formula, system, functional, remark, In 3d core-level shift (CLS) from the mean In binding energy in the pristine film [eV]
In-Zn-O in the amorphous phase (In:Zn at. ratio 2:1), "In atom (neighbours O at 2.10, 2.12, 2.17 and 2.32 Å; H at 1.77 Å; nearest metal In at 2.98 Å; 1.77 Å from the defect) at an O vacancy with one H 2.8 Å away (charge -1; as H on metal; the missing O was bonded to 3 In; the metals nearest to the vacant site are In at 1.4 Å, Zn at 2.0 Å, Zn at 2.4 Å, In at 2.5 Å and Zn at 3.2 Å)", LAK ΔSCF on r²SCAN geometries, "not checked against measurements; a learned potential made the glass; the structure isn't a minimum in HSE06; it may ionize in a larger cell; metals trap two of the electrons, and in HSE06 such forms are almost never as stable as charge +1; without the cell's charged background, about 0.2 eV higher per unit of positive charge", 0.07
"In-Ga-Zn oxide (amorphous, 1:4:1 metal atomic ratio)", "In atom (neighbours O at 2.09, 2.15, 2.19, 2.19 and 2.30 Å; H at 1.83 Å; nearest metal Ga at 3.00 Å; 1.83 Å from the defect) at an O vacancy holding two H (charge 0; as two H on metals; the missing O was bonded to 1 In, 1 Ga and 2 Zn; nearest metals Zn at 1.9 Å, Zn at 2.0 Å, In at 2.2 Å, Ga at 2.3 Å and Ga at 3.6 Å)", LAK ΔSCF on r²SCAN geometries, not checked against measurements; a learned potential made the glass; includes a lasting rearrangement of the glass, 0.02
"In-Ga-Zn oxide (amorphous, 5:1:3 metal atomic ratio)", "In atom (with a share of the trapped electrons; neighbours O at 2.09, 2.17, 2.28 and 2.35 Å; nearest metal In at 2.76 Å; 1.84 Å from the defect) at an O vacancy with one H 2.4 Å away (charge -1; as H on metal; the missing O was bonded to 2 In, 1 Ga and 1 Zn; the metals nearest to the vacant site are In at 1.5 Å, In at 1.8 Å, Zn at 2.6 Å, Ga at 2.9 Å and Zn at 3.7 Å)", r²SCAN ΔSCF, "not checked against measurements; a learned potential made the glass; it may ionize in a larger cell; metals trap two of the electrons, and in HSE06 such forms are almost never as stable as charge +1; without the cell's charged background, about 0.2 eV higher per unit of positive charge", -0.48
"In-Ga-Zn oxide (amorphous, 3:2:1 metal atomic ratio)", "In atom (with a share of the trapped electrons; neighbours O at 2.12, 2.12, 2.17 and 2.45 Å; nearest metal In at 2.90 Å; 1.69 Å from the defect) at an O vacancy with one H 2.8 Å away (charge -1; as H on metal; the missing O was bonded to 4 In; the metals nearest to the vacant site are In at 1.7 Å, In at 2.0 Å, In at 2.2 Å, In at 2.4 Å and Ga at 3.4 Å)", LAK ΔSCF on r²SCAN geometries, "not checked against measurements; a learned potential made the glass; it may ionize in a larger cell; metals trap two of the electrons, and in HSE06 such forms are almost never as stable as charge +1; without the cell's charged background, about 0.2 eV higher per unit of positive charge", -0.72